GGA-PBEsol gives the (110) facet of orthorhombic BaCd₂ [Imma] (11.0 Å thick layer) a density of states within about 0.2 eV of the Fermi energy of 0.801 states/eV per atom.
r2SCAN meta-GGA gives a (100) film of AsNbNi (thickness ~9 Å, Sb replacing the outermost As atoms) a density of states within about 0.2 eV of the Fermi energy of 0.588 states/eV per atom.
TASK gives CoSeBr [Pmmn] a density of states within about 0.2 eV of the Fermi energy of 0.217 states/eV per atom and a largest on-site spin moment of 0.134 Bohr magnetons.
DFT-LDA predicts that a (001) film of Fe₅GeNi₆ (~10 Å thick, indexed on the ordered crystal's axes, outermost Fe replaced by Co) has a density of states within about 0.2 eV of the Fermi energy of 1.134 states/eV per atom, a spin polarization near EF of -57.14 % and a largest on-site spin moment of 2.467 Bohr magnetons.